Calculated properties

Formula  Symmetry  System  Functional  Remark  Result  observed
Au2CrInO4  C2/m, #12  -  DFT-PBEsol  not the ground state  atomic volume 13.1 A^3/atom  -
Ga3InS6  R3, #146  -  DFT-PBEsol  -  c13 52.95 GPa; c33 141.8 GPa; c44 20.04 GPa; polycrystalline Poisson's ratio ν (Hill average) 0.355; isotropic aggregate VP 5.304 km s⁻¹; transverse sound velocity vt of the polycrystalline aggregate 2.515 km s⁻¹  -
alpha-ThSi2-type LaSi2  -  -  GAM  doubtful: it relaxed to a cell whose proportions differ from the given one's by over 8%  atomic volume 19.7 A^3/atom  -
paramelaconite (Cu4O3)  -  -  WC  -  magnetic moment per atom 0.12 Bohr magnetons per atom  -
Be2Cd2HgTe5  R3m  -  DFT-PBEsol  -  conduction-band effective mass 0.07 m₀  -
InGaAl3P5  Imm2, #44  (001) biaxial strain, ε = -0.5%  DFT (r2SCAN)  -  unit-cell parameter a 3.908 angstrom; cell length b 3.908 angstrom; length of lattice vector c 27.95 angstrom; volumetric mass density 3.271 g/cm3; mean nearest-neighbor separation 2.386 angstrom; shortest center-to-vertex distance in the P coordination polyhedron 2.365 angstrom  -
1T-SnSe2  P-3m1  +3.38% shear strain between [11-20] and [0001]  HSE06+D3  doubtful: the k-points may have missed a band edge, or a crossing of bands  calculated band-gap energy 1.46 eV  SnSe2 (P-3m1): band gap 1.0 eV (n-type)
Sr2HfSe4  Pbam  -  RS-DDH+SOC  -  calculated band-gap energy 1.97 eV  -